{"formula": "Sr3O6S", "sg": "C2/m", "xc": "r2SCAN meta-GGA", "ρ [g cm⁻³]": 4.21, "energy relative to competing phases [meV per atom]": 55, "cohesion energy [eV atom⁻¹]": 5.13}
{"formula": "Os3Ce4", "sg": "C2/m", "xc": "r2SCAN meta-GGA", "ΔH_f [eV atom⁻¹]": -0.23}
{"formula": "Ta10Ca21Te41", "sg": "C2/m", "case": "without spin polarization", "xc": "r2SCAN meta-GGA", "ρ [g cm⁻³]": 5.80, "cohesion energy [eV atom⁻¹]": 4.26, "DOS at the Fermi level [per eV per atom]": 0.194}
{"formula": "dilead chromate oxide", "sg": "C2/m", "xc": "HSE06 hybrid DFT", "calculated minimum vertical gap between the valence and conduction bands [eV]": 2.86}